Calculations on KGeTaO5 [C2/c] with v2-sregTM yield an electron effective mass of 0.72 m_0.